- AgCuZr2 in P4mm: r²SCAN density 7.864 g/cm³, mean distance to the nearest neighbour 2.817 Å, lattice constant a 3.383 Å, lattice constant c 6.528 Å, mean distance from the Zr site to its 14 nearest neighbours 3.139 Å
- Ge3O4 in P21/c: rVV10 density 4.881 g/cm³, mean distance to the nearest neighbour 1.928 Å, lattice constant a 7.655 Å, lattice constant b 4.616 Å, lattice constant c 5.441 Å, β of the conventional cell 94.13 °
- Ba2CaB2O6 in R-3m: r²SCAN density 4.720 g/cm³, mean distance to the nearest neighbour 1.726 Å, lattice constant a 5.495 Å, lattice constant c 17.45 Å, mean distance from the Ca site to its 6 nearest neighbours 2.308 Å
- Cu3Si in Pm-3m: r²SCAN density 7.808 g/cm³, mean distance to the nearest neighbour 2.543 Å, lattice constant a 3.596 Å, shortest distance from Cu to another atom 2.543 Å
- ScSeTe in Cm: r²SCAN density 4.968 g/cm³, mean distance to the nearest neighbour 2.695 Å, mean distance from Se to its nearest neighbour 2.647 Å, mean distance from Te to its nearest neighbour 2.693 Å
- Co2Cr in Fmmm: r²SCAN density 9.073 g/cm³, mean distance to the nearest neighbour 2.437 Å, lattice constant a 3.473 Å, lattice constant b 3.478 Å, lattice constant c 10.30 Å, mean distance from the Co site to its 12 nearest neighbours 2.449 Å
- Cd3HgS2Se2 in P3m1: r²SCAN density 5.787 g/cm³, mean distance to the nearest neighbour 2.589 Å, lattice constant a 4.260 Å, lattice constant c 13.88 Å, mean distance from the Hg site to its 4 nearest neighbours 2.654 Å
- ordered In0.5Al0.25Ga0.25P0.25As0.75 in Cm: HSE density 4.857 g/cm³, mean distance to the nearest neighbour 2.468 Å, lattice constant a 8.229 Å, lattice constant b 8.254 Å, lattice constant c 7.159 Å, β of the conventional cell 125.1 °
- ordered Mg0.4Zn0.6S0.8Se0.2 in R3m: r²SCAN density 3.502 g/cm³, mean distance to the nearest neighbour 2.371 Å, lattice constant a 3.924 Å, lattice constant c 48.21 Å, mean distance from the Mg site to its 4 nearest neighbours 2.444 Å
- BaBi2S4 in R-3m: r2SCAN+rVV10 density 5.837 g/cm³, mean distance to the nearest neighbour 2.878 Å, lattice constant a 4.154 Å, lattice constant c 39.04 Å, mean distance from the Ba site to its 6 nearest neighbours 3.095 Å
- Ga5N3Sb2 in R3m: r²SCAN density 6.182 g/cm³, mean distance to the nearest neighbour 2.203 Å, lattice constant a 3.166 Å, lattice constant c 58.88 Å, mean distance from the Sb site to its 4 nearest neighbours 3.067 Å
- MoTaO4 in P-421m: r²SCAN density 8.282 g/cm³, mean distance to the nearest neighbour 1.981 Å, lattice constant a 4.868 Å, lattice constant c 5.768 Å, mean distance from the Ta site to its 6 nearest neighbours 2.037 Å